Calculated properties

formula; symmetry; functional; mean free path of electrons at 300 K in r2SCAN [nm]
Ni3PtSi4; P21/m; phonons alone in r²SCAN, at 300 K; 9.5
SrPd2Zn3; P6/mmm; phonons alone in r²SCAN, at 300 K; 9.3
Sc3Cu4Ge4; Immm; phonons alone in r²SCAN, at 300 K; 16.1
γ-MoC; P-6m2; phonons alone in r²SCAN, at 300 K; 22.5
Zr6C3O2; C2/m; phonons alone in r²SCAN, at 300 K; 7.4
Ti3SnN; Cmcm; phonons alone in r²SCAN, at 300 K; 3.9
Ag2Au8In; C2/m; phonons alone in r²SCAN, at 300 K; 17.1
BaAgGa6; P4/mmm; phonons alone in r²SCAN, at 300 K; 7.3